Computed values

At the PET-OMat-S (machine-learned potential) level, the (101̄0) surface plane of cubic V (Im3̄m) (11.1 Å thick) shows a specific surface energy of 2.6 J m⁻². Measurements on V (bcc, Im-3m) find a mean surface energy of 2.5 J/m².

According to PET-MAD-S 1.6 (machine-learned potential), the (100) surface plane of tetragonal SrMg₂InSn (I4mm) (7.0 Å thick) has a specific surface energy of 0.8 J m⁻².

At the HSE12 level, the (110) surface plane of cubic MgRuNiAl (F4̄3m) (8.4 Å thick) (remark: doubtful: it includes the strain energy of another functional's geometry) shows a specific surface energy of 2.0 J m⁻².

According to r2SCAN+rVV10, the (101) surface plane of tetragonal Y₄ScAg₅ (P4/mmm) (10.3 Å thick) has a specific surface energy of 1.5 J m⁻².